First-principles data

When BaCuAuGe2 (I-4m2) is calculated with DFT-r2SCAN, the L* value is 72, the CIELAB a* is 2, the b* value is -3 and the CIELAB chroma is 3.
When manganese(II) ferrocyanide (Mn2Fe(CN)6) (P-31m) is calculated with r2SCAN shifted to the HSE06 gap, the direct absorption onset at α = 1 μm⁻¹ is 5.06 eV, the calculated absorption onset relative to the band gap is 0.17 eV, the direct absorption onset at α = 10 μm⁻¹ is 5.23 eV, the α_direct at λ = 589 nm is 0.00 per μm and the η_max of an ideal 0.5 μm thick solar cell (direct transitions only) is 0.0 %.